When the (110) surface plane of PbGe [F-43m] (4.6 Å thin film) is calculated with DFT (PBEsol) (remark: doubtful: it includes the strain energy of another functional's geometry), the surface energy σ is 0.52 J/m2.

When the (100) surface plane of MoTiSi2 [Pmn21] (7.9 Å thin film) is calculated with PET-MAD-S 1.6 (machine-learned potential), the surface energy σ is 1.91 J/m2.

We ran DFT (PBEsol) on the (10-10) surface plane of Pb3S2Se [P-3m1] (14.6 Å thin film) and found that its surface energy σ is 0.45 J/m2.

We ran DFT (PBEsol) on the (110) surface of Ti2GaAl [P4/mmm] (4.0 Å film) (remark: doubtful: it includes the strain energy of another functional's geometry) and found that its surface energy σ is 1.82 J/m2.

We ran r2SCAN meta-GGA on the (010) surface plane of C54 TiGe2 (6.5 Å thin film) (remark: doubtful: it includes the strain energy of another functional's geometry) and found that its surface energy σ is 1.24 J/m2.

We ran PET-MAD-S 1.6 (machine-learned potential) on the (0001) surface of hexagonal Na3Bi [P63/mmc] (5.6 Å film) and found that its surface energy σ is 0.34 J/m2.

We ran PBE+D3(BJ) on the (11-20) surface plane of Ga2InAsSb2 [P3m1] (4.3 Å thin film) (remark: doubtful: it includes the strain energy of another functional's geometry) and found that its surface energy σ is 0.55 J/m2.

When the (110) surface of Ta2O5 [Cmmm] (14.9 Å film) is calculated with optB88-vdW, the surface energy σ is 0.88 J/m2.

We ran PET-OMAD-S (machine-learned potential) on the (110) surface plane of AlCu2Ti [P4mm] (4.1 Å thin film) and found that its surface energy σ is 1.69 J/m2.

We ran PET-OMAD-S (machine-learned potential) on the (001) surface of rock-salt PbTe [Fm-3m] (12.9 Å film) and found that its surface energy σ is 0.19 J/m2.

We ran AM05 on the (11-20) surface plane of wurtzite AlP (7.7 Å thin film) and found that its surface energy σ is 0.85 J/m2.

We ran r2SCAN meta-GGA on the (11-20) surface plane of GaInTe2 [R-3m] (8.5 Å thin film) (remark: doubtful: it includes the strain energy of another functional's geometry) and found that its surface energy σ is 0.17 J/m2.